formula  symmetry  system  functional  remark  result
In on the P site near the interface of Al$_{2}$O$_{3}$ on In-terminated InP(001)  -  7.8 Å into the InP from interface 2, the lower cation-terminated (001) face of InP against Al2O3, at a site bonded to 4 In  TASK  one site in one model; one charge is only metastable; includes a wider rearrangement of the stack; the same calculation in HSE06 missed its lab check  ε(+3/+2) − E$_{VBM}$, InP -0.21 eV
Pt diffusion in Ru (bulk)  -  -  r²SCAN  this method missed its lab check  excess energy of Pt on a substitutional site over the most favorable Pt configuration there 0.00 eV; ΔE(Pt_Ru–V_Ru) vs. the lowest-energy Pt configuration there 2.60 eV
(10-10) surface of AlN with one OH bonded to each surface Al and one H bonded to each surface N  -  recoil ejection of H from the surface, outward normal impulse on an outermost hydrogen atom bound to 1 surface oxygen atom, 0.93 nm² simulation cell at 0 K  r²SCAN  not checked against measurements  E$_{removal}$ (neutral H to infinite separation, unrelaxed) 5.51 eV
low-cristobalite SiO$_{2}$ (101) facet carrying trimethylsilyloxy groups at 2.4/nm² and OH at 2.4/nm²  -  O atom (in a molecule with no bond to the surface; bonded to C; accepting an H bond from O) of intact adsorbed benzaldehyde, coverage 0.61 × 10¹⁴ cm⁻²  r2SCAN on r2SCAN+rVV10 geometries  one of several forms of this termination; at best metastable, as a reacted form is lower  ground-state partial charge on O from Bader analysis -1.16 e; O Bader charge (core-hole state, incl. hole charge) -0.70 e; Bader electrons gained by the adsorbate upon core-hole creation (overestimates the charge transfer) 0.10
Y-doped tetragonal (P42/nmc) ZrO$_{2}$ with Y on 12.5% of cation sites and compensating vacancies on 3.12% of O sites  -  polar-phase (001) in-plane lattice, ε$_{∥}$ = -2%, this phase in its lowest-energy epitaxial orientation, single quasirandom Zr$_{28}$Y$_{4}$O$_{62}$ supercell  r2SCAN+rVV10  -  crystal density 6.038 g/cc; effective polar phonon frequency 257 cm-1
a free-standing (111) film of 10 cation layers cut from polar orthorhombic (Pca21) HfO2  -  polar axis c, with 4 H2O taken up on each face and 1 × (H⁺ taken off on the positive face and H⁺ added on the negative face) per 45 Å² cell  r2SCAN+rVV10  not checked against measurements  average M–(μ_2-OH) bond length at the P− surface 2.19 Å; average Bader charge q$_{B}$ of OH bridging 2 cations on the negatively polarised face -0.70 e; mean Bader charge of H2O bound to no cations (at the polarization's negative face) -0.02 e; d$_{avg}$(H$_{2}$O–cation) for 1-coordinate H$_{2}$O at the negative polar surface 2.32 Å; average Bader charge q$_{B}$ of H$_{2}$O attached to 1 cation on the negatively polarised face 0.01 e
amorphous In-Ga-Zn oxide (In:Ga:Zn = 2:3:1)  -  O atom (bonded to 2 Ga and 1 Zn at 1.81 to 1.98 Å), defect-free, quenched sample 6  r²SCAN  such values missed their lab check; a learned potential made the glass  ¹⁷O quadrupole coupling C_Q (eQV_zz/h) 4.57 MHz; quadrupolar asymmetry 0.51
non-crystalline La$_{2}$Si$_{2}$O$_{7}$  -  reaction Si-O + HF → Si-F + H-O of one molecule with one Si-O bond, for cleavage of one typical 1.61 Å bond between the Si under attack (bound to 4 O) and the departing O (bound to 1 Si and 3 La, at 94°, 96° and 145° to that bond)  PBE0-D3(BJ) on r2SCAN+rVV10 geometries  a learned potential made the glass  calculated zone-centre energy gap of the cell prior to the molecule's arrival 6.96 eV; calculated Γ–Γ gap of the periodic cell at the reactant-complex geometry 7.02 eV
amorphous 1:4:1 indium-gallium-zinc oxide  -  O atom (bonded to 3 Ga; 2.88 Å from the defect) at an O vacancy (charge +2; the missing O was bonded to 3 Ga; nearest metals Ga at 2.4 Å, Ga at 2.7 Å, Ga at 2.9 Å, Ga at 3.3 Å and Ga at 3.5 Å)  r²SCAN  such values missed their lab check; a learned potential made the glass  ¹⁷O quadrupole coupling C_Q (eQV_zz/h) 4.68 MHz; quadrupolar asymmetry 0.36
bare Ta(110)  -  ordered monolayer of the carboxylic acid C12H22O2 (R-COOH → RCOO* + ½ H2, R = undec-10-enyl), 5.21 molecules per nm², 2 per cell  r2SCAN+rVV10 on rev-vdW-DF2 geometries  this kind of calculation missed its lab check; such changes were mostly too negative; a carboxylate has bent over, and binds through its carbon too  work function difference (coated minus uncoated) -1.12 eV
splitting of Ir(C$_{2}$H$_{4}$)$_{2}$* into co-products Ir(C$_{2}$H$_{4}$)* and C$_{2}$H$_{4}$* on the (100) face of iridium  -  -  harmonic transition-state theory on rev-vdW-DF2  this method missed its lab check on barriers; a bond is so stretched that an adsorbate may be little more than its pieces  base-10 logarithm of the forward reaction rate constant in s⁻¹ at 200 °C 10.7; base-10 logarithm of the forward reaction rate constant in s⁻¹ at 300 °C 11.0; base-10 logarithm of the forward reaction rate constant in s⁻¹ at 400 °C 11.3
one O atom on free-standing monolayer h-BN with a four-atom hole (one N and its three neighbours) whose 6 rim atoms are replaced by O  -  -  rev-vdW-DF2 on r2SCAN+rVV10 geometries  barely checked against measurements  binding energy at the most stable site (relative to the free atom, positive if bound) 2.34 eV; E$_{ads}$(½ O$_{2}$) at the deepest site 0.73 eV; deepest-site energy referenced to an adatom on the defect-free sheet -0.40 eV
amorphous ternary oxide containing indium and gallium in a mole ratio of 3 to 1  -  O atom (bonded to 2 In and 1 Ga; 3.34 Å from the defect) at interstitial H (charge -1; as a hydroxyl; nearest metals Ga at 2.7 Å, Ga at 2.7 Å, In at 2.8 Å, In at 2.8 Å and Ga at 3.2 Å)  LAK on r2SCAN geometries  such values missed their lab check; a learned potential made the glass; metals trap two of the electrons, and in HSE06 such forms are almost never as stable as charge +1; includes a lasting rearrangement of the glass  ¹⁷O quadrupole coupling C_Q (eQV_zz/h) 4.78 MHz
cubic In$_{2}$O$_{3}$  -  indium–oxygen divacancy ($\mathrm{V_{In}}$–$\mathrm{V_{O}}$), at the In site with 6 O neighbors (average distance 2.19 Å), spin moment 2 μB in the +3 charge state and 1 μB in the +2 charge state  r2SCAN + one-dimensional multiphonon theory with HSE06 coupling  the same atoms are lower as another defect; one charge would lose its carrier to a band; from an extrapolated curve; other routes probably dominate; such values missed their lab check badly, and real capture can be far faster  σ$_{n}$(T = 300 K) for direct multiphonon capture of an electron at a defect of charge +3 1.6e-19 cm²
Ga–N bond cleavage in GaCl$_{2}$(H$_{2}$O)-NHGa(OH)$_{2}$(H$_{2}$O) (a cluster model of GaN) by HF$_{2}$⁻ in aqueous solution  -  pathway with the entering group first bound to the metal, at 1 M etchant with 3 more explicit waters  r2SCAN-D4/SMD//B3LYP-D4  this method missed its lab check; the change with temperature is unreliable; the metal has fewer neighbors than in many solids, so may react far more easily than its film; the metal may hold too few waters; ωB97M-V's barriers on metals are below measured ones; forms with a further bridge, which can be much lower, were left out  log10 of the per-bond transition state theory rate in s⁻¹ at 80 °C in 1 M etchant 4.8
pristine tungsten (110) substrate  -  surface W atom (bonded to 10 W, and to 2 Si of the adsorbate; 0.1 Å above the adsorbate-free surface's top heavy atom) beside intact adsorbed Si2H6, coverage 0.88 × 10¹⁴ cm⁻²  r2SCAN ΔSCF on r2SCAN+rVV10 geometries  its lab check passed, but had no case like this; partly dissociated, with a bond stretched by over 18%; at best metastable, as a reacted form is lower  W 4f7/2 core-level binding energy relative to E$_{F}$ (calibrated against one experimental peak) 31.13 eV; W 4f7/2 BE shift from the substrate signal -0.26 eV; ΔBE_initial(W 4f7/2) vs. substrate peak -0.18 eV; final-state term of ΔE$_{B}$(W 4f7/2) relative to the substrate peak -0.08 eV
amorphous In-Zn oxide (In:Zn = 2:1)  -  O atom (bonded to 4 In; 3.53 Å from the defect) at an O vacancy holding one H (charge -1; as H on metal; the missing O was bonded to 4 In; nearest metals In at 1.7 Å, In at 2.4 Å, In at 2.5 Å, In at 2.5 Å and Zn at 2.8 Å)  r²SCAN  such values missed their lab check; a learned potential made the glass; it may ionize in a larger cell; metals trap two of the electrons, and in HSE06 such forms are almost never as stable as charge +1; includes a lasting rearrangement of the glass; the sign means little, as η is near 1  ¹⁷O quadrupole coupling C_Q (eQV_zz/h) -2.56 MHz; quadrupolar asymmetry 0.99
amorphous 1:2:1 indium-gallium-zinc oxide  -  Zn atom (neighbours O at 1.88, 1.90, 1.94 and 2.20 Å; nearest metal Ga at 2.83 Å; 3.06 Å from the defect) at interstitial H (charge +1; as a hydroxyl; nearest metals Ga at 2.4 Å, Ga at 2.8 Å, Ga at 2.8 Å, Zn at 2.8 Å and Ga at 2.9 Å)  LAK on r2SCAN geometries  such values missed their lab check; a learned potential made the glass; includes a lasting rearrangement of the glass  zinc-67 quadrupolar coupling C_Q 37.8 MHz; quadrupolar asymmetry 0.61
TaN  P-62m  F migration by the interstitial mechanism, on the way F takes a site of N and pushes that atom out, in the fastest direction, nearly isotropic  r2SCAN+rVV10 + harmonic transition-state theory on rescaled r2SCAN geometries and vibrations  not checked against measurements; a lower path may have been missed  log10 of the diffusion coefficient in m²/s at 100 °C -67.6; log10 of the diffusion coefficient in m²/s at 400 °C -40.0; log10 of the diffusion coefficient in m²/s at 800 °C -27.2; Arrhenius activation energy E$_{a}$ of diffusion at 400 °C 4.59 eV; log₁₀[D₀/(m² s⁻¹)] at 400 °C -5.6
single-atom Mg on H-saturated diamond(111) (one H per top-layer C)  -  -  r2SCAN+rVV10  this method missed its lab check on metal adatoms  adatom adsorption energy, E$_{ads}$ = E(slab+atom) − E(slab) − E(atom) -0.150 eV
dimerized Si(100) (2×1) fully covered by OH/H pairs, one per dimer, with the OH groups in line along one side of the row  -  C atom (in C4H12O4Ti; bonded to 3 H and O; C-O 1.42 Å) of reacted Ti(OMe)4 (turned into C4H13O5Ti (with OH from the slab, on Si)), coverage 0.85 × 10¹⁴ cm⁻²  PBEsol ΔSCF on r2SCAN+rVV10 geometries  not checked against measurements; the surface is metastable, as it has a lower form; other products may be lower  core-level C 1s binding-energy shift (relative to C bonded to 3 H and O in gaseous Ti(OMe)4) -1.31 eV
zinc blende ZnO with Li on 4.17% of the cation sites and Al on 4.17% of the cation sites  -  stress-free, one quasi-random Zn44Li2Al2O48 cell  r²SCAN  not checked against measurements  ΔE relative to wurtzite 24.9 meV per formula unit
amorphous 2:1:1 indium-gallium-zinc oxide  -  O atom (bonded to 1 In and 2 Ga; 2.70 Å from the defect) at an O vacancy holding one H (charge +1; as H on metal; the missing O was bonded to 3 In; nearest metals In at 1.9 Å, In at 2.1 Å, In at 2.3 Å, In at 3.1 Å and Ga at 3.3 Å)  LAK on r2SCAN geometries  such values missed their lab check; a learned potential made the glass  ¹⁷O quadrupole coupling C_Q (eQV_zz/h) 2.94 MHz
clean wurtzite ZnO(10-10)  -  ordered monolayer of the phosphonic acid C11H23O3P (R-PO(OH)2 → RPO3H* + H*, R = undec-10-enyl, H* on a surface anion), molecules packed at 2.98 per nm², 1 to a cell  BEEF-vdW on rev-vdW-DF2 geometries  this kind of calculation missed its lab check; such changes were mostly too negative  coating-induced vacuum level shift without band bending -0.34 eV
interstitial O near the amorphous-SiO$_{2}$-on-amorphous-InGaZnO$_{4}$ interface (model 2)  -  host a-InGaZnO$_{4}$, depth from interface 2: 5.2 Å, bonded neighbors: 1 O at q = +2, 1 Si and 2 Zn at q = -2  HSE06  one site in one model; shallow levels aren't counted; the defect moves or rebonds away from this site; its depth differs with its charge  stable charge state at the VBM of amorphous InGaZnO$_{4}$ 2 e; thermodynamically stable charge state for E$_{F}$ at the a-InGaZnO$_{4}$ CBM -2 e
α-quartz GeO2  P3121  N on O's site, net spin 1 μB at charge 0 and 0 μB at charge -1  HSE06  -  charge-state transition level (0/-) referenced to the VBM 3.53 eV; charge-state transition level (0/-) under the CBM 2.05 eV
amorphous ternary oxide containing indium and gallium in a mole ratio of 1 to 2  -  O atom (neighbours Ga at 1.86 Å (which has 4 O), Ga at 1.89 Å (4 O), In at 2.17 Å (6 O)), no defects, quench #7, broadening = 1 eV, energy calibrated to expt. ZnO peak  LAK with a full core hole on r2SCAN geometries  such values missed their lab check; a learned potential made the glass  O K-edge absorption onset at a cross section of 0.25 Mb 532.59 eV; normalized first moment of the O K-edge XAS spectrum over 528–548 eV 538.59 eV; O K-edge XAS peak position (1st of 3 peaks) 534.3 eV; energy of the 2nd of 3 maxima in the oxygen K-edge X-ray absorption spectrum 537.2 eV; O K-edge photoabsorption peak location (no. 3 of 3) 538.7 eV
β-Si$_{3}$N$_{4}$(0001) substrate with reactive-site densities of 6.0 NH$_{2}$/nm² and 6.0 NH/nm²  -  reaction N-H* + HfI4 → N-HfI3* + HI (first ligand exchange), 1.50 nm² supercell  rev-vdW-DF2//r2SCAN+rVV10  not checked against measurements  precursor-state adsorption energy before reaction (negative = bound) -0.98 eV
4H-SiC  -  scandium-oxygen pair ($\mathrm{Sc_{Si}}$–$\mathrm{O_{i}}$), 4H polytype, charge +1, spin 1, on the quasi-cubic site of Si, about C1 symmetry, nucleus: Sc with 1 O at 2.03 Å and 5 C at 2.08 to 2.63 Å, part of the defect, 2.48 Å from the atom with the most spin  HSE06  transition-metal guests' couplings missed their lab check; the ground state is unsure; the orbital term is left out, and may be large  isotropic component of the ⁴⁵Sc hyperfine interaction -9.72 MHz; anisotropic hyperfine constant b of ⁴⁵Sc (A∥ = a + 2b) 15.9 MHz
beta-Ga$_{2}$O$_{3}$  C2/m, no. 12  hafnium-vacancy pair ($\mathrm{Hf_{Ga}}$–$\mathrm{V_{O}}$), Ga site: 6-fold O coordination, mean distance 2.00 Å, O site: 3-fold Ga coordination, mean distance 1.87 Å, net moment 1 μB (q = +2) and 0 μB (q = +1), metastable geometry for q = +2  DD-r2SCAN  one charge is never the lowest (negative U); the pair isn't bound at some charges; such values missed their lab check  vertical emission energy for radiative electron capture at charge state +2 1.67 eV; optical ionization energy (vertical) for electron detrapping from charge +1 4.64 eV
Pt(111)-(2×2)-O (θ = 1/4, fcc sites)  -  surface Pt atom (bonded to 9 Pt, and to N of the adsorbate; 1.1 Å below the adsorbate-free surface's top heavy atom) beside reacted pyridine (split into C5H4N (on O and Pt) and H (on Pt)), coverage 0.94 × 10¹⁴ cm⁻²  r2SCAN+rVV10  other products may be lower  length of the shortest platinum–platinum bond 2.74 Å; max. Pt-Pt bond distance 2.87 Å; distance from surface Pt to the bonded N atom of the adsorbate 2.07 Å
monoclinic ZrO2  P21/c  Al on Zr's site next to Ga on Zr's site, charge 0, atom: O with 1 O at 1.50 Å and 1 Al at 1.86 Å, 1.9 Å from the defect  PBEsol ΔSCF on r2SCAN geometries  such values missed their lab check  O 1s binding energy shift with respect to the corresponding site in the pristine bulk 1.91 eV; O 1s core-level shift with respect to the site-averaged pristine bulk value 1.69 eV